Task: estimate the HSE06 result for CdAl2SiN4 (I-42m) (external pressure of 10 GPa).
Answer: wavenumber of the lowest-lying optical phonon at the Brillouin zone centre (negative if imaginary) 191.8 cm-1

Task: estimate the PBEsol result for Mg2ZnCd2O5 (Imm2).
Answer: directional harmonic mean hole mass ⟨1/m_h*⟩⁻¹ 1.218 m0, modulus of rigidity (Hill average) 31.03 GPa, VRH Young's modulus 85.50 GPa, highest Γ-point phonon frequency of the simulation cell 560.6 cm-1, formation energy referenced to the Imm2 phases of Mg2Zn3O5 and Mg2Cd3O5 0.133 meV/atom and Poisson's ratio (Hill) 0.378

Q: What does HSE06 give for CaSbO2Cl (P21/m) (-1% (001) biaxial strain)?
A: The calculated lowest direct bandgap is 4.921 eV.

Q: What does LDA give for MgCdZn2Te4 (I-4)?
A: The calculated E_g is 1.34 eV.

Task: estimate the WC result for SrCd3C4N8 (R-3m) (remark: doubtful: it includes the strain energy of another functional's geometry).
Answer: formation energy referenced to the R-3m phases of CdCN2 and SrCN2 11.79 meV/atom

Q: What does PET-OMat-S (machine-learned potential) give for ZrNb3C2N2 (P4/mmm)?
A: The E_f is -0.88 eV/atom.

Task: estimate the r2SCAN result for TaNi (P21/m).
Answer: E_f -0.16 eV/atom

Q: What does r²SCAN+D4 give for Ba4SrTe5 (R-3m)?
A: The directional harmonic mean hole mass ⟨1/m_h*⟩⁻¹ is 0.420 m0.

Task: estimate the MS-PBEl result for GaB2As3 (Imm2).
Answer: mean atomic volume 16.5 Å³/atom

Q: What does PBEsol give for MgCdZn2S4 (Amm2)?
A: The mean atomic volume is 21.3 Å³/atom.

Q: What does r2SCAN give for Nb3Rh (Pm-3n) (+1.5% biaxial strain in the (001) plane)?
A: The N(E) within ~0.2 eV of E_F is 0.662 states/eV per atom, the total energy per atom referenced to zero strain is 10.23 meV/atom and the mean in-plane stress (negative in compression) is 6.272 GPa.

Task: estimate the HSE06 result for TiV3C2P2 (P3m1).
Answer: wavenumber of the lowest-lying optical phonon at the Brillouin zone centre (negative if imaginary) 173.3 cm-1